Computed values

## ordered Mg0.125Zn0.875O (P3m1, no. 156)
Boltzmann equation in r2SCAN results
highest-to-lowest directional ratio of lattice thermal conductivity κl at 300 K obtained by solving the BTE with r2SCAN force constants: 1.18
r2SCAN BTE phonon thermal conductivity κph in the direction of poorest heat conduction at 300 K: 27.21 W/m·K
r2SCAN Boltzmann-equation mean phonon linewidth relative to frequency at 300 K: 0.90 %
direction-averaged lattice contribution to the thermal conductivity at 300 K from Boltzmann transport theory at the r2SCAN level: 28.84 W/m·K

## ZrNb2H6 (Immm, no. 71)
r2SCAN+rVV10, from the Fermi surface results
average plasma frequency ωp: 4.10 eV

## Cu2ZnSiTeSe3 (Cm, no. 8)
r2SCAN+rVV10 results
κL along a at 300 K (BTE, r2SCAN): 6.15 W/m·K
phonon thermal conductivity along b at 300 K from r²SCAN Boltzmann transport calculations: 5.42 W/m·K
c-axis lattice thermal conductivity at 300 K from the Boltzmann transport equation with r2SCAN: 5.77 W/m·K
mean free path above which phonons carry half of the heat at 300 K (Boltzmann transport, r²SCAN): 137.3 nm
mean κ_lat at 300 K with no phonon–isotope scattering (r2SCAN phonon BTE): 5.77 W/m·K
relative weight of four-phonon processes in the scattering of heat-conducting phonons at 300 K (r2SCAN Boltzmann transport): 12.8 %

## Ga2Se5 (I4/m, no. 87)
r2SCAN meta-GGA results
shear modulus μ: 24 GPa
tensile modulus: 54 GPa

## Co4InO8 (F-43m, no. 216)
r2SCAN meta-GGA results
remark: the magnetic order is undecided
largest site-resolved magnetic moment: 0.26 Bohr magnetons
saturation magnetisation μ_0M_s: 0.00 T
Fermi-level spin polarization magnitude: 75 %
energetic preference for ferromagnetism over the lowest-lying alternative ordering: -1 meV per magnetic atom

## Bi2CoMnO6 (C2/c)
r2SCAN+U, with PBEsol+U's ε∞ results
max. Gamma-point phonon frequency (incl. LO/TO splitting): 626 cm^-1
highest principal index of refraction: 3.10

## As2S5 (P2_1/c, no. 14)
r2SCAN meta-GGA results
bulk modulus: 6 GPa

## Ti2Rh3 (I4/mmm)
r2SCAN meta-GGA results
ρ_calc: 9.15 g cm⁻³
energy above the lowest-energy combination of other phases: 81 meV/atom
cohesive energy Ec: 5.88 eV per atom
density of states at the Fermi level: 0.74 per eV per atom